Simulation summary

r²SCAN+rVV10 predicts that bis(ethylcyclopentadienyl)ruthenium adsorbed on a full inhibitor layer of ethanethiol (bound by EtSH → C2H5S* + ½ H2; 5.0 per nm²) on bare TiN(100) slab (slab cell with a surface area of 1.78 nm²) has a closest C···H contact, C of the molecule to H of an inhibitor of 2.63 Å, a vertical position of the precursor's Ru atom relative to the topmost non-hydrogen atom of the unperturbed layer, positive above of 3.0 Å and a Bader net charge of the adsorbate of 0.00 e. r²SCAN+rVV10 gives bis(2,4-dimethylpentadienyl)ruthenium adsorbed on a full inhibitor layer of aniline (bound by aniline → C6H6N* + ½ H2; 5.4 per nm²) on bare Cu(111) (1.48 nm² cell) a closest C···H contact, C of the molecule to H of an inhibitor of 2.77 Å, a vertical position of the precursor's Ru atom relative to the topmost non-hydrogen atom of the unperturbed layer, positive above of 4.6 Å and a Bader net charge of the adsorbate of 0.01 e. r²SCAN+rVV10 gives bis(ethylcyclopentadienyl)ruthenium adsorbed on a full inhibitor layer of (3-aminopropyl)triethoxysilane (bound by APTES + H* → SiC7H18NO2* + C2H6O; 0.7 per nm²) on methylated a-SiO2 representing SiOCH, with surface densities of 2.8 nm⁻² for Si-CH3 and 1.4 nm⁻² for OH (slab cell with a surface area of 1.45 nm²) (remark: one patch of a glass that a learned potential made; the slab may have a lower form) a closest C···H contact, C of the molecule to H of an inhibitor of 2.70 Å, a vertical position of the precursor's Ru atom relative to the topmost non-hydrogen atom of the unperturbed layer, positive above of -0.8 Å and a Bader net charge of the adsorbate of 0.01 e. r²SCAN+rVV10 predicts that pentakis(dimethylamido)tantalum adsorbed on a full inhibitor layer of acetic acid (bound by AcOH → C2H3O2* + ½ H2; 5.2 per nm²) on clean c-TaN(100), distorted (slab cell with a surface area of 1.54 nm²) (remark: its electronic state is in doubt; the ideal slab's distortion is peculiar to this cell) has a closest C···H contact, C of the molecule to H of an inhibitor of 2.62 Å, a vertical position of the precursor's Ta atom relative to the topmost non-hydrogen atom of the unperturbed layer, positive above of 4.1 Å and a Bader net charge of the adsorbate of 0.01 e.